DFT results

Crystal	Symmetry	System	Method	Remark	Volume [Å³ per atom]
Ag2HfCl6	P-31m	-	vdW-DF2	-	27.6
intermetallic Y₃Ru₂In	No. 123	under biaxial strain of +1% in the (110) plane	PBEsol	-	21.4
ordered W₀.₅Mo₀.₅Se₂	No. 8	-	r2SCAN+rVV10	-	20.7
intermetallic CrCu₃	No. 221	-	rVV10	not the ground state	13.0